DFT results

Within r²SCAN, Mn3Fe4Co [P4/nmm] is found to have a V/N of 12.6 Å^3/atom.